Computed values

| crystal | symmetry | system | method | remark | result |
|---|---|---|---|---|---|
| an isolated pair of neutral V and Hf atoms | - | lowest electronic state found, head-on collision, by centre-of-mass energy | scalar-relativistic CCSD(T) | not checked against measurements; lacks spin-orbit coupling, which matters here; less sure, as one determinant describes the pair poorly | distance of closest approach (at 1 eV) 1.691 Å; distance of closest approach (at 3 eV) 1.610 Å; distance of closest approach (at 10 eV) 1.461 Å |
| Ir(acac)(CO)2 adsorbed on Ir(111) precovered with 6.2 CH3 per nm² | - | 1.61 nm² cell, acac: acetylacetonate | r²SCAN+rVV10//rev-vdW-DF2 | the same calculation in rev-vdW-DF2 missed its lab check on clean surfaces | adsorption energy (negative if bound) -2.36 eV; change in adsorption energy from the clean surface (positive if weaker) 1.21 eV |
| slab model of the antipolar orthorhombic Pbca ZrO2 (010) surface (free-standing, 5 cation layers) | - | clean slab, indexed to a 10.1 × 5.3 × 5.1 Å bulk cell | r²SCAN+rVV10 | this method missed its lab check | change from the bulk in the spacing between cation layers 1 and 2 (counted from the surface, mean of both faces) -4.1 %; change from the bulk in the spacing between cation layers 2 and 3 (counted from the surface, mean of both faces) 0.7 % |
| beta-trisilicon tetranitride | - | carbon substituting for nitrogen next to phosphorus substituting for silicon, charge +1, Cs symmetry, atom: the defect's C, with 1 P and 2 Si as neighbours | DFT-r2SCAN | - | single-atom (Einstein) wavenumber (stiffest axis, with all other atoms held) 910 cm-1; single-atom (Einstein) wavenumber (middle axis, with all other atoms held) 866 cm-1; single-atom (Einstein) wavenumber (softest axis, with all other atoms held) 445 cm-1 |
| Pca2₁ ZrO2 with 6.25% Lu on cation sites, compensated by vacancies on 1.56% of O sites | - | ε_biax = +2%, (001) film, one Zr30Lu2O63 SQS, monodomain, axes: 1 long, 3 along P (P = 0 in fluorite) | DFT-r2SCAN | not checked against measurements | elastic constant C11 215 GPa; elastic constant C22 345 GPa; elastic constant C33 342 GPa; elastic constant C23 106 GPa; elastic constant C13 63 GPa; elastic constant C12 62 GPa |
| p(2×2) buckled-dimer reconstruction of clean Si(100) | - | band of the antisymmetric deformation of CH3 bonded to Si (mixed with the umbrella of CH3 bonded to N; 6 modes per cell) at the reacting site after the step SiMe3(NMe2) → SiMe3* + NMe2*, lateral cell size 1.2 nm² | r²SCAN+rVV10 | not checked against measurements; this method's intensities are noisy on Si and Ge, and weak ones by twofold or more; the product may have lower forms | infrared intensity (per cell, field normal to the surface) 4.6 km/mol |
| CH3 on Al-terminated θ-CuAl2(001) | - | - | optB88-vdW//rev-vdW-DF2 | the same calculation in rev-vdW-DF2 missed its lab check | adsorption energy (negative if bound) -2.30 eV; formation energy (against CH4(g) and H2(g)) 0.12 eV |
| (2×2)-O/Ru(0001) (0.25 ML, hcp hollow) | - | C atom (bonded to 2 F and C, and to O of the surface) of intact adsorbed hexafluorobutadiene, areal coverage of 0.99 per square nanometer | r²SCAN on r²SCAN+rVV10 geometries | at best metastable, as a reacted form is lower; a bond of the surface opens | Bader charge of C (ground state) 1.85 e; Bader charge of C (with the core hole, counting its charge) 0.73 e; adsorbate's gain of Bader electrons with the core hole (which overstates the charge transfer) 1.18 |
| first transition state of Si-O bond breaking in the wet etching of SiO2 by aqueous OH⁻ (cluster model Si(OH)3-OSiH3) | - | no further explicit waters, etchant at 1 mol/L, associative path; at this point: Si-O forms | ωB97M-V/SMD//B3LYP-D4 | - | Si-O Wiberg bond order (bond to the leaving group) 0.66; intrinsic atomic orbital charge on the central Si 1.90 e; intrinsic atomic orbital charge on the leaving O -1.03 e; Si-O Wiberg bond order (forming bond) 0.20 |
| alpha-Al2O3 | R-3c | F on O's site, charge -1, F relaxed off the site, like an interstitial beside a vacancy, no free-carrier scattering, 1e20 defects/cm³ | HSE06 (partly with r²SCAN force constants) + T-matrix and Boltzmann transport | the same calculation in r2SCAN missed its lab check on dopants that give free carriers; the defect's scattering is probably a little low | mean phonon-defect scattering rate (2 THz) 16 ns⁻¹; mean phonon-defect scattering rate (3 THz) 340 ns⁻¹; mean phonon-defect scattering rate (4 THz) 99 ns⁻¹; mean phonon-defect scattering rate (6 THz) 170 ns⁻¹; mean phonon-defect scattering rate (8 THz) 140 ns⁻¹; mean phonon-defect scattering rate (12 THz) 170 ns⁻¹ |
| adsorbed SiCl4 on a hydroxylated wurtzite ZnO(10-10) slab with 3.0 terminal OH, 3.0 bridging OH and 3.0 H2O per square nanometre | - | coverage 0.75 × 10¹⁴ cm⁻², molecular state | RPA+rSE@PBEsol//r²SCAN+rVV10 | not checked against measurements; probably bound too strongly, as single excitations are large; partly dissociated, with a bond stretched by over 18%; at best metastable, as a reacted form is lower in r2SCAN+rVV10; a bond of the surface opens | adsorption energy (negative if bound) -0.76 eV |
| N_O + H near the interface of amorphous HfO2 on amorphous InGa3Zn2O8 | - | a-InGa3Zn2O8 side of interface 1, d = 6.4 Å | DFT-HSE06 | one site in one model; the passivant doesn't stay bonded at the defect; its depth differs with its charge | net spin moment (charge state +1) 1 μB; largest Hirshfeld spin of one atom, on N (charge state +1) 0.78 μB |
| polar orthorhombic (Pca21) HfO2 with Al on 6.25% of the cation sites and Ta on 6.25% of the cation sites | - | zero stress, one Hf28Al2Ta2O64 special quasirandom structure (SQS) | DFT (LDA) | - | mean static permittivity (at fixed strain) 21.7; static permittivity along the long axis a (at fixed strain) 18.9; static permittivity along b (at fixed strain) 23.9; static permittivity along the polar axis c (at fixed strain) 22.3 |
| the gas-phase dissociative ionization e⁻ + OsBr3 → OsBr2⁺ + Br + 2 e⁻ | - | - | ωB97M-V//ωB97X-D3(BJ) | not checked against measurements | thermochemical threshold energy at 0 K 11.60 eV |
| a free-standing (100) film of 2 cation layers cut from polar orthorhombic (Pca21) HfO2 | - | polar axis c, with 2 H2O taken up on each face per 25 Å² cell | r²SCAN+rVV10 | not checked against measurements; sensitive to the arrangement of H; the k-mesh can miss a band edge | ionisation energy (mean of both faces) 6.35 eV; electron affinity (mean of both faces) 1.09 eV; calculated band gap (counting any surface states) 5.2 eV |
| Ca-doped monoclinic ZrO2 (P21/c) with 3.12% of cation sites doped, charge-compensating O vacancies on 1.56% of O sites and uncompensated O vacancies on a further 1.56% | - | zero stress, one Zr31CaO62 special quasirandom structure (SQS) | r²SCAN+rVV10 | not checked against measurements | Hill bulk modulus 163 GPa; Hill shear modulus 86 GPa |
| elementary step SiH2F* + * → SiH2* + F* on tetragonal WSi2(112) with Si termination | - | - | harmonic transition-state theory on rev-vdW-DF2 | this method missed its lab check on barriers | log10 of the forward rate constant in s⁻¹ (200 °C) 4.8; log10 of the forward rate constant in s⁻¹ (300 °C) 6.0; log10 of the forward rate constant in s⁻¹ (400 °C) 6.9; log10 of the backward rate constant in s⁻¹ (300 °C, per site at unit coverages) 1.9 |
| W (110), bare | - | tetrakis(dimethylamido)hafnium adsorbed on a full inhibitor layer of 1,2,4-triazole (bound by triazole → C2H3N3*; 2.7 per nm²), less one molecule per cell,, lateral cell area: 1.48 nm² | r²SCAN+rVV10 | - | shortest distance from the molecule's Hf to an inhibitor's N 2.45 Å; shortest distance from the molecule's N to the surface's W 2.26 Å; height of the precursor's Hf above the undisturbed layer's top heavy atom 1.4 Å; net Bader charge of the adsorbed molecule -0.03 e |
| monoclinic gallia | - | nickel substituting for gallium, charge -1, spin 1, on the Ga site with 6 O at a mean 2.00 Å, about Cs symmetry, nucleus: Ni with 6 O at 2.01 to 2.14 Å, part of the defect and with the most spin | DD-PBE0 on HSE06 geometries | - | net spin on the atom (in its Voronoi cell) 1.752 electrons |
| the aqueous cleavage of the Si-Si bond of SiH2(OH)-Si(SiH3)(GeH3)2 (a cluster model of SiGe) by HF2⁻ | - | 3 further explicit waters, etchant at 1 mol/L, associative path | ωB97M-V/SMD//B3LYP-D4 | this method missed its lab check | gas-phase electronic part of the Gibbs energy barrier at 25 °C -59.2 kJ/mol; continuum solvation part of the Gibbs energy barrier at 25 °C 49.5 kJ/mol; zero-point part of the Gibbs energy barrier at 25 °C 2.2 kJ/mol; thermal enthalpy part of the Gibbs energy barrier at 25 °C -0.8 kJ/mol; entropic (-TΔS) part of the Gibbs energy barrier at 25 °C 56.5 kJ/mol |
| antipolar orthorhombic (Pbca) ZrO2 with Si on 6.25% of the cation sites, with the dopants filling adjacent cation planes in turn, normal to the polar phase's c axis | - | stress-free, Zr30Si2O64 cell | DFT-r2SCAN | not checked against measurements | shortest edge of the pseudocubic cell 5.045 Å; middle edge of the pseudocubic cell 5.095 Å; longest edge of the pseudocubic cell 5.284 Å |
| amorphous Ga-Zn-O with Ga:Zn = 1:1 | - | Ga atom (bonded to 5 O; 3.44 Å from the defect) at an O vacancy holding one H (charge -1; as H on metal; the missing O was bonded to 3 Ga; nearest metals Ga at 1.8 Å, Ga at 1.9 Å, Ga at 2.3 Å, Zn at 3.1 Å and Zn at 3.2 Å) | DFT-r2SCAN | not checked against measurements; a learned potential made the glass; metals trap two of the electrons, and in HSE06 such forms are almost never as stable as charge +1; without the cell's charged background, about 0.2 eV higher per unit of positive charge; with the core hole its sign may differ | initial-state Ga 1s binding-energy shift (relative to its element's mean in the defect-free film) 0.03 eV; initial-state Ga 1s binding-energy shift (relative to the same atom without the defect) -0.24 eV |
| rutile TiO2 with 1 Ti replaced by Zn and 2 interstitial hydrogen in a supercell of 8 formula units | - | energetically most favorable arrangement found, stress-free monoclinic cell (Cm) | r²SCAN+rVV10 | not checked against measurements | mean bond length of Ti 1.943 Å; shortest bond of Ti 1.839 Å; effective coordination number of Ti 5.6; largest displacement of Ti from its ideal site 0.21 Å; mean bond length of Zn 2.060 Å; shortest bond of Zn 1.996 Å |
| amorphous In-Ga-Zn oxide (In:Ga:Zn = 1:4:1) | - | Ga atom (bonded to 4 O; 3.66 Å from the defect) at interstitial H (charge -1; as H on metal; nearest metals Ga at 1.6 Å, Ga at 2.5 Å, In at 2.7 Å, Ga at 2.9 Å and Ga at 3.4 Å) | HSE06 on r²SCAN geometries | such values missed their lab check; a learned potential made the glass; usually not the lowest form at this charge | quadrupole coupling C_Q of ⁷¹Ga -8.1 MHz |